According to HSE06 ΔSCF on r2SCAN+rVV10 geometries, a surface Ga atom (bonded to 4 O; 2.1 Å below the adsorbate-free surface's top heavy atom) beside reacted GaMe3 (split into C2H6Ga (on O) and CH3 (on Ga)) on amorphous InGaZnO4 bearing 6.9 OH groups per square nanometer (coverage 0.86 per nm²) (remark: its lab check passed, but had no case like this; one small patch, and a learned potential made the glass; the surface is metastable, as it has a lower form; other products may be lower) has a core-level Ga 2p3/2 binding-energy shift (relative to the substrate's own line) of 0.66 eV.